DFT results

At the LAK ΔSCF on r²SCAN geometries level, an O atom (neighbours In at 2.11 Å (which has 6 O), In at 2.21 Å (5 O), In at 2.29 Å (5 O), In at 2.38 Å (4 O); 2.97 Å from the defect) at an O vacancy holding one H (charge -1; as H on metal; the missing O was bonded to 4 In; nearest metals In at 1.9 Å, In at 2.2 Å, In at 2.4 Å, In at 2.4 Å and In at 3.4 Å) in amorphous In2O3 (a-In2O3) (remark: not checked against measurements; a learned potential made the glass; it may ionize in a larger cell; metals trap two of the electrons, and in HSE06 such forms are almost never as stable as charge +1; includes a lasting rearrangement of the glass; without the cell's charged background, about 0.2 eV higher per unit of positive charge) shows a core-level O 1s binding-energy shift (relative to its element's mean in the defect-free film) of -0.27 eV.
At the LAK ΔSCF on r²SCAN geometries level, an O atom (neighbours Zn at 1.93 Å (which has 4 O), In at 2.13 Å (6 O), In at 2.20 Å (5 O); 2.59 Å from the defect) at interstitial H (charge -1; as H on metal; nearest metals In at 1.9 Å, In at 2.1 Å, Zn at 2.7 Å, Zn at 2.9 Å and In at 3.1 Å) in amorphous indium gallium zinc oxide with an atomic ratio of In:Ga:Zn = 5:1:6 (remark: not checked against measurements; a learned potential made the glass; usually not the lowest form at this charge; without the cell's charged background, about 0.2 eV higher per unit of positive charge) shows a core-level O 1s binding-energy shift (relative to its element's mean in the defect-free film) of -0.92 eV.
At the HSE06 ΔSCF on r²SCAN geometries level, an O atom (neighbours Ga at 1.80 Å (which has 4 O), Zn at 1.91 Å (4 O), Zn at 1.92 Å (5 O); 3.78 Å from the defect) at an O vacancy (charge 0; the missing O was bonded to 2 Ga and 1 Zn; nearest metals Ga at 1.0 Å, Ga at 2.0 Å, Zn at 2.4 Å, Zn at 3.1 Å and Zn at 3.6 Å) in amorphous In-Ga-Zn oxide (In:Ga:Zn = 1:3:6) (remark: not checked against measurements; a learned potential made the glass) shows a core-level O 1s binding-energy shift (relative to its element's mean in the defect-free film) of -0.09 eV.
At the HSE06 ΔSCF level, an O atom (bonded to 1 H at 0.98 Å and 2 Hf at 2.22 to 2.40 Å; bonded to the added H; 0.7 Å into the amorphous InGa3Zn2O8 from the interface) at interstitial H (charge +1; 0.9 Å into the amorphous InGa3Zn2O8 from the interface) in a stack of a-HfO2/a-InGa3Zn2O8 stack (remark: atoms' shifts narrowly missed their lab check; one small model of the interface) shows a core-level O 1s binding-energy shift (relative to the mean line inside the amorphous InGa3Zn2O8 without the defect) of 0.71 eV.
According to HSE06 ΔSCF on r²SCAN+rVV10 geometries, an O atom (in H2IO3Si; bonded to H and O; accepting an H bond from O, donating an H bond to O) of the adsorbed product of the step O-SiH2I* + O3 → O-SiHI(OOOH)* (earlier: SiH2I2 binds at O-H and loses I as HI) on α-cristobalite SiO2(101) with 4.9 single silanols per nm² (coverage 0.61 per nm²) (remark: not checked against measurements; the product may have lower forms) has a core-level O 1s binding-energy shift (relative to O bonded to O in gaseous O3) of -1.90 eV.
At the HSE06 ΔSCF on r²SCAN geometries level, an O atom (neighbours Ga at 1.91 Å (which has 4 O), Zn at 2.10 Å (4 O), Zn at 2.17 Å (4 O), In at 2.26 Å (5 O); 2.95 Å from the defect) at interstitial H (charge -1; as H on metal; nearest metals Zn at 1.7 Å, Zn at 1.8 Å, Zn at 1.9 Å, Ga at 3.5 Å and In at 3.5 Å) in amorphous In-Ga-Zn oxide (In:Ga:Zn = 2:1:3) (remark: not checked against measurements; a learned potential made the glass; usually not the lowest form at this charge; includes a lasting rearrangement of the glass; without the cell's charged background, about 0.2 eV higher per unit of positive charge) shows a core-level O 1s binding-energy shift (relative to its element's mean in the defect-free film) of 0.46 eV.
At the r²SCAN ΔSCF on HSE06 geometries level, an O atom (bonded to 3 Al at 1.77 to 1.84 Å; 3.4 Å from the defect's centre; 4.7 Å into the amorphous Al2O3 from the other interface) at an O vacancy (charge +2; 5.1 Å into the amorphous Al2O3 from the interface) in a stack of a-HfO2/a-Al2O3 stack (remark: atoms' shifts narrowly missed their lab check; one small model of the interface; includes a wider rearrangement of the stack) shows a core-level O 1s binding-energy shift (relative to the same atom without the defect) of 1.74 eV.
At the r²SCAN ΔSCF on HSE06 geometries level, an O atom (bonded to 2 Si at 1.62 Å with an angle of 124°; 3.3 Å from the defect's centre; 5.0 Å into the amorphous SiO2 from the other interface) at an O vacancy (charge 0; 5.2 Å into the amorphous SiO2 from the interface) in a stack of atomistic model 2 of SiO2 on the (001) surface of silicon (remark: atoms' shifts narrowly missed their lab check; one small model of the interface) shows a core-level O 1s binding-energy shift (relative to the same atom without the defect) of 0.06 eV.
At the PBEsol ΔSCF on r²SCAN+rVV10 geometries level, an O atom (bonded to P of the surface; accepting an H bond from O) of reacted H2O2 (split into O (on P) and H2O (on In)) on clean InP(110) (coverage 0.68 per nm²) (remark: not checked against measurements; other products may be lower) shows a core-level O 1s binding-energy shift (relative to O bonded to H and O in gaseous H2O2) of -6.14 eV.
At the r²SCAN ΔSCF level, an O atom (of a hydroxyl; neighbours Ga at 1.93 Å (which has 4 O), In at 2.28 Å (7 O); H at 1.003 Å; 1.0 Å from the defect) at interstitial H (charge -1; as a hydroxyl; nearest metals Ga at 2.4 Å, In at 2.6 Å, Ga at 2.7 Å, Ga at 2.8 Å and Ga at 3.1 Å) in amorphous In-Ga-O with In:Ga = 1:2 (remark: a learned potential made the glass; metals trap two of the electrons, and in HSE06 such forms are almost never as stable as charge +1; includes a lasting rearrangement of the glass; without the cell's charged background, about 0.2 eV higher per unit of positive charge) shows a core-level O 1s binding-energy shift (relative to its element's mean in the defect-free film) of 0.81 eV.
At the r²SCAN ΔSCF on HSE06 geometries level, an O atom (bonded to 2 Hf at 2.06 to 2.15 Å and 1 Zr at 2.11 Å; 2.8 Å from the defect's centre; 2.0 Å into the orthorhombic Hf0.5Zr0.5O2 from the interface) at an O vacancy with added 2 F (charge +1; spin moment 1 μB; at the interface) in a stack of orthorhombic Hf0.5Zr0.5O2(100)/amorphous SiO2 stack (remark: atoms' shifts narrowly missed their lab check; one small model of the interface; the alloy is an ordered stand-in; the mean of any spin-split line) shows a core-level O 1s binding-energy shift (relative to the same atom without the defect) of 0.19 eV.
According to HSE06 ΔSCF on r²SCAN+rVV10 geometries, an O atom (in OH; bonded to H, and to C of the surface) of reacted atomic O (turned into OH (with H from the slab, on C)) on diamond(100)-(2×1), with one H on each dimer atom (coverage 0.99 per nm²) (remark: not checked against measurements; other products may be lower) has a core-level O 1s binding-energy shift (relative to O bonded to 2 H in gaseous H2O) of -3.24 eV.